Compound; Space group; Functional; Enthalpy of formation [eV per atom]
CoKO2; #46; r2SCAN+U; -1.39
Zn8ClO49N15; #146; r2SCAN+rVV10; -0.59
ZnCu3PtGd; #160; r2SCAN+rVV10; -0.45
IrScY2; #14; r2SCAN meta-GGA; -0.61
SnCaK2I6; #11; r2SCAN meta-GGA; -1.37
TcAuCl6; #2; r2SCAN meta-GGA; -0.71
CdPbF4; #123; r2SCAN meta-GGA; -2.50
ZrMnN; #123; r2SCAN+rVV10; -1.31
Ti2Rb2O5; #12; r2SCAN+U; -2.89
MgEu2SiO6; #225; DFT (PBE); -2.77
Cu2LaKAs2; #164; r2SCAN meta-GGA; -0.82
FeNdRa2O5; #14; r2SCAN+U; -2.78